{"formula": "MgZnO2", "sg": "P3m1", "case": "-2.4% uniaxial strain along [11-20]", "xc": "rigid-ion Morse (force field)", "mean atomic volume [Å^3/atom]": 12}